Computed values

[ωB97M-V/C-PCM//B3LYP-D4] oxidation of the Si-Ge bond in the SiGe cluster model Si(GeH3)2F-GeH3 by aqueous peracetic acid, 3 additional explicit water molecules, 1 M etchant, stepwise oxidation (remark: this method missed its lab check): Gibbs energy of the reactant complex relative to the separated reactants (25 °C) = 24.6 kJ/mol, Gibbs energy of the intermediate relative to the separated reactants (adduct, 25 °C) = 57.3 kJ/mol, Gibbs energy of the second transition state relative to the separated reactants (Ge-O forms, Si-Ge breaks, O-O breaks and 2 H transfers, 25 °C) = 91.2 kJ/mol, Gibbs energy of the product complex relative to the separated reactants (25 °C) = -420.1 kJ/mol
[r²SCAN-D4/SMD//B3LYP-D4] hydrolytic cleavage of the silicon–nitrogen bond of the SiCN model compound Si(OH)3-N(CH3)2 by H2O in an aqueous medium, associative mechanism in pure water, 3 extra explicit H2O, alternative to the lowest-energy path found (remark: this method missed its lab check; ωB97M-V's Si-N barriers are far below those from measured etch rates): Gibbs energy barrier at 25 °C (largest rise from the reactants or any minimum reached first) = 44.5 kJ/mol